- tetragonal TeMoO₆ (I4/m): PET-MAD-S 1.6 (machine-learned potential) highest zone-centre vibration of the computed cell 971.5 cm⁻¹
- rhombohedral Li₄CoZnIn₂ (R3m), -0.8% biaxial strain in the (10-10) plane: GGA-PBEsol lattice constant c 21.57 Å, density 5.273 g/cm³, mean distance to the nearest neighbour 2.623 Å, shortest distance from In to its first shell of neighbours 2.583 Å, longest distance from In to its first shell of neighbours 3.219 Å, strain normal to the (10-10) plane 0.484 %
- rhombohedral CuInO₃ (R3m): GGA-PBEsol formation energy -1.05 eV per atom
- orthorhombic Pb₂LaVO₆ (Pmm2): GGA-PBE hole mass (harmonic mean over directions) 0.865 m_e
- trigonal CdZnS₂ (P3m1), +2% uniaxial strain along [0001], other dimensions held: GGA-PBE computed smallest direct gap 1.249 eV
- monoclinic Ni₃Sn₂Bi₂ (C2/m), +4.5% biaxial strain in the (001) plane, other dimensions held: GGA-PBEsol computed band gap 0.00 eV
- monoclinic Ga₅AlAs₆ (Cm), +0.75% biaxial strain in the (001) plane: GGA-PBE (remark: doubtful: the gap is so narrow that the bands may be inverted) electron effective mass 0.02 electron masses
- orthorhombic dicalcium silicide, -2% uniaxial strain along [010]: GGA-PBEsol volume 26.5 Å³ per atom
- Ga4As3Sb (Amm2): r²SCAN (remark: doubtful: it includes the strain energy of another functional's geometry) formation energy -0.37 eV per atom
- cubic Zn₂AgAl (F4̄3m): PET-MAD-S 1.6 (machine-learned potential) formation energy 0.08 eV per atom
- hexagonal Ga₂TeS (P6̄m2): PBE+D3(BJ) (remark: without LO-TO splitting) highest zone-center phonon 308 cm⁻¹
- monoclinic W₄S₃Se₅ (Cm), -0.75% biaxial strain in the (100) plane: LDA (remark: doubtful) electron effective mass 0.46 electron masses
- 4H-silicon carbide, +1.2% biaxial strain in the (0001) plane: r²SCAN energy relative to the unstrained cell 5.174 meV/atom, mean in-plane stress, positive in tension 7.114 GPa
- trigonal Al₃As₂Sb (P3m1): PBE+D3 (remark: doubtful: it includes the strain energy of another functional's geometry) formation energy -0.34 eV per atom
- trigonal Ce₂ZrO₆ (P3̄m1): SevenNet-l3i5 (machine-learned potential) formation energy -3.38 eV per atom
- rock-salt AgBr (Fm-3m), +1% biaxial strain in the (111) plane, other dimensions held: WC (remark: doubtful) hole mass (harmonic mean over directions) 0.510 m_e; vs expt.: unstrained AgBr (Fm-3m): hole mass = 1.71 m_e (single crystal, polaron mass; one of two values from band anisotropy, cyclotron resonance)